Crystal; Space group; Case; Functional; Calculated band gap [eV]
Sc3ZnAl3Ge2; P-62m; -; HISS; 0.0
PtSnSe; Pca21; -; HSEsol+SOC; 0.6
SrCaZnP2; Cmc21; (100) surface, 8.2 Å film; HSE06 hybrid DFT; 1.4
YCu3Ga2; P63/mmc; -; r2SCAN meta-GGA; 0.0
LaBiO2Se; P21/m; -; HSE06 hybrid DFT; 3.1
MgAgCl3; R-3; (11-20) surface, 13.0 Å film; HSE06 hybrid DFT; 4.4
RbO2; C2/c; -; DFT-LDA; 0.0
CoIn2; Fddd; (010) surface, 7.0 Å film; HSEsol; 0.0